{"compound": "NClBr₂ → NBr₂ + Cl (gas phase)", "method": "CCSD(T)//ωB97X-D3(BJ)", "remark": "not checked against measurements", "BDE at 0 K [eV]": 1.59}
{"compound": "alpha-quartz O₂Si", "system": "substitutional Os on the Si site (Os_Si), net spin 0 μB at charge 0 and 1 μB at charge -1, in a metastable form at charge -1", "method": "r2SCAN", "remark": "the spin is unsure; a lower electronic state was found; the carrier changes its orbital on the way; a real capture probably passes through an excited state; such barriers missed their lab check, and real ones can be far lower", "non-radiative electron-capture barrier by Marcus theory, starting from charge state 0 [eV]": 0.04, "nonradiative hole capture barrier in the Marcus approximation, charge state -1 before capture [eV]": 0.96}
{"compound": "InGaZnO4", "space_group": "P2/m", "system": "Ga on Zn's site next to interstitial O, Ga and Zn ordered in rows, charge -1, C1 symmetry", "method": "PBEsol at r2SCAN's lattice", "remark": "further local modes may be missing", "average O–Ga bond length over 2 bonds to the defect O [angstrom]": 1.811}
{"compound": "amorphous InGaZnO_x (In/Ga/Zn molar ratio 1/3/6)", "system": "O atom (neighbours Ga at 1.79 Å (which has 4 O), Zn at 1.89 Å (4 O), Zn at 1.97 Å (5 O)), defect-free, quenched sample 2", "method": "LAK ΔSCF on r2SCAN geometries", "remark": "not checked against measurements; a learned potential made the glass", "O 1s core-level shift (CLS) from the mean O binding energy in the pristine film [eV]": -0.09}